First-principles data

WSr3N4 (space group Pmn21, No. 31), interstitial N by DD-RSH-CAM -> transition level ε(+/0) measured from the VBM 1.37 eV, transition level ε(+/0) measured down from the CBM 2.45 eV, transition level ε(0/−) measured from the VBM 2.60 eV, transition level ε(0/−) measured down from the CBM 1.21 eV
silver tetraiodozincate(110) slab (space group Pmn21, No. 31), top layer I, then AgI, from the bulk band edges by HSE -> ionisation energy 6.6 eV
Al2BaTe4 (space group P4/nbm, No. 125), I dopant on a Te site, at the defect's most favorable μ limit by r²SCAN+rVV10 with HSE06 band edges (remark: further charges may be stable) -> defect formation energy E^f for a mid-gap Fermi level 0.57 eV
2H-silver aluminate, Cl dopant on an O site, in equilibrium with the host's decomposition products by r²SCAN with HSE06 band edges (remark: further charges may be stable) -> defect formation energy of the +1 charge state for E_F at the valence band edge 2.30 eV, defect formation energy of the 0 charge state for E_F at the valence band edge 5.07 eV
InSCl (space group P21/c, No. 14) by r²SCAN+rVV10 -> exfoliation energy per unit area 13.4 meV Å⁻², exfoliation energy E_exf 55 meV/atom, ionization potential (IP) of the isolated layer 7.39 eV, monolayer electron affinity 3.96 eV
cubic boron nitride, O-S pair (O(N)–S(N)) by r²SCAN -> metastable transition level ε(2+/+) measured from the VBM 3.70 eV, metastable transition level ε(+/0) measured from the VBM 3.82 eV
LaP7(010) slab (space group P21/c, No. 14), top layer P, then P, P and La, from the bulk band edges by HSE -> ionisation energy 5.2 eV
Al2Ca3P4(10-1) slab (space group C2/c, No. 15), top layer Al, then CaP, from the bulk band edges by HSE -> electron affinity 2.4 eV
Zr6Rh7Al16 (space group Fm-3m), (111) surface, ending in 3 Zr over 3 Al and, on the other side, ending in 3 Al over Rh4Al2 by r²SCAN -> surface energy averaged over both terminations 1.88 J/m², isotropic part of the mean tensile surface stress 1.5 N/m
zinc-blende gallium arsenide, C-vacancy pair (C(As)–V(Ga)) by HSE (remark: C_As–v_Ga can rearrange into a lower defect; v_Ga can rearrange into a lower defect) -> E_b for E_F = E_v + E_g/2 (energy released on pairing) -0.51 eV, E_b for n-type limit, E_F = E_c (energy released on pairing) -1.17 eV
Pb2BO3Br (space group P321, No. 150), N dopant on an O site, at the defect's most favorable μ limit by r²SCAN with HSE06 band edges -> defect formation energy of the +1 charge state for E_F at the valence band edge 2.32 eV, defect formation energy of the 0 charge state for E_F at the valence band edge 2.80 eV, defect formation energy of the -1 charge state for E_F at the valence band edge 4.35 eV
hafnium oxide (space group Pca21, No. 29), Al-Si pair (Al(Hf)–Si(Hf)) by HSE -> transition level ε(0/−) measured from the VBM 0.98 eV, transition level ε(0/−) measured down from the CBM 5.10 eV, transition level ε(−/3−) measured from the VBM 5.18 eV, transition level ε(−/3−) measured down from the CBM 0.90 eV
Al2Sr3P4 (space group C2/c, No. 15), La dopant on a Sr site, 4e site (0, 0.1, 0.25) by r²SCAN with HSE06 band edges -> unpaired-spin count for q = +1 0.00, unpaired-spin count for q = 0 1
GdPSeS3 (space group P21/m, No. 11) by r²SCAN+rVV10 -> average volume per atom 24 Å^3/atom
bixbyite In2O3 (space group Ia-3), Zr on In's site next to a vacancy of In by HSE -> E_b for n-type limit, E_F = E_c (energy released on pairing) 1.53 eV, E_b for neutral defects (energy released on pairing) 1.25 eV
Na2MnP2O7 (space group P-1), (001) surface, ending in NaO over P by r²SCAN+U -> out-of-plane displacement of outer sodium atoms (positive away from the slab centre) -0.14 Å, out-of-plane displacement of outer oxygen atoms (positive away from the slab centre) 0.02 Å